Simulation summary

With r2SCAN+U, we obtain for Mg3MnO4 (space group C2/m) a net spin moment of 0.0 μB per atom.
Calculations on NiOsSb4 (space group P2/m) with r2SCAN+rVV10 yield a heat of formation of -0.1 eV per atom.